HSE06 on r2SCAN geometries run on amorphous In-Ga-Zn oxide (In:Ga:Zn = 3:2:1), O atom (bonded to 2 Ga and 1 Zn; 3.63 Å from the defect) at interstitial H (charge -1; as a hydroxyl; nearest metals Zn at 2.4 Å, Ga at 2.4 Å, Ga at 2.5 Å, Ga at 2.7 Å and In at 2.9 Å) (remark: such values missed their lab check; a learned potential made the glass; metals trap two of the electrons, and in HSE06 such forms are almost never as stable as charge +1; includes a lasting rearrangement of the glass) finished: NQCC C_Q for ¹⁷O = 5.34 MHz
HSE06 on r2SCAN geometries run on indium gallium oxide (amorphous, 1 In per 2 Ga), O atom (bonded to 1 In and 2 Ga; 2.71 Å from the defect) at interstitial H (charge -1; as H on metal; nearest metals Ga at 1.7 Å, Ga at 1.9 Å, In at 3.3 Å, Ga at 3.4 Å and Ga at 3.4 Å) (remark: such values missed their lab check; a learned potential made the glass; usually not the lowest form at this charge) finished: NQCC C_Q for ¹⁷O = 4.86 MHz
HSE06 on r2SCAN geometries run on amorphous In-Ga-Zn oxide (In:Ga:Zn = 1:2:1), O atom (bonded to 3 Ga; 3.92 Å from the defect) at an O vacancy holding one H (charge -1; as H on metal; the missing O was bonded to 1 In and 2 Ga; nearest metals Ga at 1.9 Å, Ga at 1.9 Å, Zn at 3.0 Å, Ga at 3.1 Å and Ga at 3.2 Å) (remark: such values missed their lab check; a learned potential made the glass; it may ionize in a larger cell; metals trap two of the electrons, and in HSE06 such forms are almost never as stable as charge +1; includes a lasting rearrangement of the glass) finished: NQCC C_Q for ¹⁷O = 5.12 MHz
r²SCAN run on amorphous In-Ga-Zn oxide (In:Ga:Zn = 10:1:1), O atom (bonded to 3 In and 1 Zn; 2.72 Å from the defect) at an O vacancy (charge +2; the missing O was bonded to 2 In and 1 Zn; nearest metals Zn at 1.7 Å, In at 2.5 Å, In at 2.6 Å, In at 3.4 Å and In at 3.5 Å) (remark: such values missed their lab check; a learned potential made the glass) finished: NQCC C_Q for ¹⁷O = -3.66 MHz, EFG tensor asymmetry = 0.36
r²SCAN run on gallium zinc oxide (amorphous, 1 Ga per 1 Zn), O atom (bonded to 1 Ga and 2 Zn; 3.11 Å from the defect) at an O vacancy holding one H (charge +1; as H on metal; the missing O was bonded to 1 Ga and 2 Zn; nearest metals Ga at 1.7 Å, Zn at 2.0 Å, Zn at 2.2 Å, Zn at 2.9 Å and Zn at 3.8 Å) (remark: such values missed their lab check; a learned potential made the glass) finished: NQCC C_Q for ¹⁷O = 3.61 MHz, EFG tensor asymmetry = 0.50
HSE06 on r2SCAN geometries run on amorphous In-Ga-Zn-O (In:Ga:Zn = 1:4:1), O atom (bonded to 3 Ga; 3.99 Å from the defect) at an O vacancy (charge +2; the missing O was bonded to 1 In, 1 Ga and 1 Zn; nearest metals Zn at 2.2 Å, In at 2.4 Å, Ga at 2.7 Å, Ga at 3.2 Å and Ga at 3.8 Å) (remark: such values missed their lab check; a learned potential made the glass) finished: NQCC C_Q for ¹⁷O = 4.96 MHz
HSE06 on r2SCAN geometries run on gallium zinc oxide (amorphous, 2 Ga per 1 Zn), O atom (bonded to 2 Ga and 1 Zn; 3.46 Å from the defect) at interstitial H (charge -1; as H on metal; nearest metals Ga at 1.6 Å, Zn at 1.8 Å, Ga at 2.9 Å, Ga at 3.2 Å and Zn at 3.2 Å) (remark: such values missed their lab check; a learned potential made the glass; usually not the lowest form at this charge) finished: NQCC C_Q for ¹⁷O = 5.34 MHz
r²SCAN run on indium zinc oxide (amorphous, 1 In per 1 Zn), O atom (bonded to 1 In and 3 Zn; 3.33 Å from the defect) at interstitial H (charge -1; as a hydroxyl; nearest metals Zn at 2.5 Å, Zn at 2.6 Å, Zn at 2.7 Å, In at 2.9 Å and Zn at 3.2 Å) (remark: such values missed their lab check; a learned potential made the glass; it may ionize in a larger cell; metals trap two of the electrons, and in HSE06 such forms are almost never as stable as charge +1) finished: NQCC C_Q for ¹⁷O = -1.67 MHz, EFG tensor asymmetry = 0.32
HSE06 on r2SCAN geometries run on underdense amorphous InGaZnO4 of density 4.75 g/cm³, O atom (bonded to 1 In, 1 Ga and 1 Zn; 3.79 Å from the defect) at an O vacancy with one H 4.1 Å away (charge +1; as H on metal; the missing O was bonded to 2 Ga and 1 Zn; the metals nearest to the vacant site are Zn at 2.0 Å, Ga at 2.5 Å, Ga at 3.3 Å, In at 3.6 Å and In at 3.7 Å) (remark: such values missed their lab check; a learned potential made the glass; includes a lasting rearrangement of the glass) finished: NQCC C_Q for ¹⁷O = 3.79 MHz
LAK on r2SCAN geometries run on amorphous In2O3, O atom (bonded to 3 In; 3.60 Å from the defect) at an O vacancy (charge +2; the missing O was bonded to 4 In; nearest metals In at 2.3 Å, In at 2.5 Å, In at 2.5 Å, In at 2.7 Å and In at 3.7 Å) (remark: such values missed their lab check; a learned potential made the glass) finished: NQCC C_Q for ¹⁷O = 3.61 MHz
LAK on r2SCAN geometries run on amorphous In-Zn oxide (In:Zn = 1:5), O atom (bonded to 1 In and 3 Zn; 3.60 Å from the defect) at interstitial H (charge +1; as a hydroxyl; nearest metals Zn at 2.2 Å, Zn at 2.3 Å, Zn at 2.5 Å, Zn at 2.8 Å and Zn at 2.9 Å) (remark: such values missed their lab check; a learned potential made the glass) finished: NQCC C_Q for ¹⁷O = 1.47 MHz
HSE06 on r2SCAN geometries run on amorphous In-Ga-Zn-O (In:Ga:Zn = 3:1:1), O atom (bonded to 2 In and 2 Ga; 3.60 Å from the defect) at an O vacancy with one H 2.2 Å away (charge -1; as H on metal; the missing O was bonded to 2 In and 1 Zn; the metals nearest to the vacant site are In at 1.6 Å, Zn at 1.7 Å, In at 2.4 Å, Ga at 3.3 Å and In at 3.5 Å) (remark: such values missed their lab check; a learned potential made the glass; it may ionize in a larger cell; metals trap two of the electrons, and in HSE06 such forms are almost never as stable as charge +1; the sign means little, as η is near 1) finished: NQCC C_Q for ¹⁷O = -1.63 MHz